First-principles data

Hf2CuAl3 (space group P63/mmc) was studied in DFT-r2SCAN, where its colour CIELAB (L*) equals 78, its colour CIELAB (a*) equals -1, its colour CIELAB (b*) equals 3 and its colour CIELAB (C*) equals 3. Within DFT-r2SCAN, the neodymium rhenium carbide Nd<sub>2</sub>ReC<sub>2</sub> (space group Pnma) is found to have an absorption of a small sphere in water (400 to 700 nm) of 17 μm²/μm³ and an absorption of a small sphere in water (700 to 1350 nm) of 6.2 μm²/μm³. the cesium barium tantalum oxide Cs<sub>2</sub>BaTa<sub>2</sub>O<sub>7</sub> (space group I4/mmm) was studied in DFT-r2SCAN, where its formation energy equals -2.95 eV/atom. the cesium lithium fluoride Cs<sub>2</sub>LiF<sub>3</sub> (space group C2/m) was studied in DFT-r2SCAN, where its electron density of states mass equals 0.47 m_e, its effective density of conduction states at 300 K equals 8.1e+18 per cm³, its distance to the next conduction band equals 0.72 eV, its hole mass equals 4.7 m_e, its hole density of states mass equals 8.9 m_e and its effective density of valence states at 300 K equals 6.7e+20 per cm³. Within DFT-r2SCAN, the Sr-Mg-Ga compound SrMgGa (space group P4/nmm) is found to have a quadrupole coupling size (Mg) of 1.23 MHz, a highest NQR line (Mg) of 0.368 MHz, a field gradient Vzz (Ga) of 1.30 ×10²¹ V/m², a field gradient's asymmetry (Ga) of 0.00, a quadrupole coupling size (Ga) of 5.37 MHz and a highest NQR line (Ga) of 2.68 MHz. the lanthanum cobalt zinc antimonide La<sub>2</sub>CoZnSb (space group P4/mmm) was studied in r²SCAN+rVV10, where its wavelength (dip in reflectance) equals 510 nm and its reflectance (dip in reflectance) equals 44 %. Within DFT-r2SCAN, the cobalt palladium arsenide CoPd<sub>5</sub>As (space group P4/mmm) is found to have an electrons per atom (filled shells, As 4p) of 3.4 and a band centre from the Fermi level (filled shells, As 4p) of -4.93 eV. Within DFT-r2SCAN, the Sc-Zr-Au compound ScZr<sub>2</sub>Au (space group P4mm) is found to have a shear modulus of 42.2 GPa, a Young's modulus of 110 GPa, a Poisson ratio of 0.31, a density of 8.13 g/cm³, a hydrostatic bulk modulus of 96.5 GPa and a universal anisotropy index of 1.1.